According to DFT-r2SCAN, Zn on Ga's site next to interstitial Li in beta-Ga2O3 (space group C2/m) (charge 0, on the Ga site with 6 O at 1.94 to 2.07 Å) has a Bader partial charge q on one gallium atom lying 3.0 Å from the defect center of 1.87 e, an average Bader charge of 2 Ga atoms 3.1 Å from the defect center of 2.00 e, a Bader partial charge q on one oxygen atom lying 3.2 Å from the defect center of -1.29 e, an average Bader charge of 2 Ga atoms 3.8 Å from the defect center of 1.91 e and a Bader partial charge q on one oxygen atom lying 4.2 Å from the defect center of -1.30 e.
At the r2SCAN on r2SCAN+rVV10 geometries level, a surface Ga atom (bonded to 3 N, and to O of the adsorbate; level with the adsorbate-free surface's top heavy atom; Ga-N 1.85 to 1.98 Å, Ga-adsorbate O 1.89 Å) beside reacted hexafluoroacetylacetone (enol) (split into C5HF6O2 (on Ga and N) and H (on N)) on clean GaN(10-10) (adsorbate coverage of 1.01 per nm²) (remark: other products may be lower) shows an initial-state Bader charge of Ga (no core hole) of 1.69 e and a Bader charge on core-ionised Ga, counting the hole's positive charge of 2.02 e.